Computed values

* Cd₅ZnTe₆ (P31m), V_Te⁰ (site 1 of 3), 36-atom supercell, referenced to the pure elements: AM05 (remark: doubtful: it includes the strain energy of another functional's geometry) formation energy 2.7 eV